First-principles data

1. aqueous conversion of [Pb(C2H7NO)(H2O)3]²⁺ (square pyramidal, singlet, ligand bound by 1 alcohol OH and 1 amine N, protonated at coordinated alcohol O) to [Pb(C2H7NO)(H2O)4]²⁺ (pentagonal pyramidal, singlet, ligand bound by 1 alcohol OH and 1 amine N, protonated at coordinated alcohol O), balanced by liquid water; ligand, in any protonation state: ethanolamine: ωB97M-V/SMD//B3LYP-D4 with 12 explicit outer waters and a learned potential's vibrations (remark: not checked against measurements; unsure by about 10 kJ/mol; a structure keeps a stray imaginary mode) ΔG⦵ at 25 °C 11.0 kJ mol⁻¹